Calculated properties

* Ge dangling bond (backed by two Si and one Ge) with added H near the interface of SiO2 on relaxed Si0.5Ge0.5(001), within Si₀.₅Ge₀.₅, 0.5 Å from interface no. 2: DFT-r2SCAN (remark: one site in one model; a lower structure may be missing; the same calculation in HSE06 missed its lab check) binding energy (positive if bound) relative to interstitial H 8.6 Å into the Si0.5Ge0.5 (Fermi level at the VBM of Si0.5Ge0.5) 2.16 eV, binding energy (positive if bound) relative to interstitial H 8.6 Å into the Si0.5Ge0.5 (Fermi level at mid-gap of Si0.5Ge0.5) 1.93 eV, binding energy (positive if bound) relative to interstitial H 8.6 Å into the Si0.5Ge0.5 (Fermi level at the CBM of Si0.5Ge0.5) 1.33 eV